First-principles data

Crystal, Space group, Functional, Result
PtIrCo2, "R-3m, rhombohedral", r²SCAN, N(EF) including spin-orbit coupling 1.02 per eV per atom; binding energy per atom relative to free atoms (SOC included) 5.20 eV atom⁻¹
PtNi4Fe, "Cmmm, orthorhombic", r²SCAN, computed bandgap energy 0.00 eV